Formula  System  Theory  Remark  lg θeq for molecular adsorption at 250 °C, with no reactions considered
bare tungsten(110)  HfCl4 adsorbed on a full inhibitor layer of ethanol (bound by EtOH → C2H5O* + ½ H2; 6.7 per nm²), less one molecule per cell,, 1.48 nm² cell, gas at 10 Pa  transition-state theory on optB88-vdW//r2SCAN+rVV10  not checked against measurements; it binds more strongly between the inhibitors; rates may be too high at low temperature; the reference layer relaxed to a lower form; with estimated vibrations  -8.6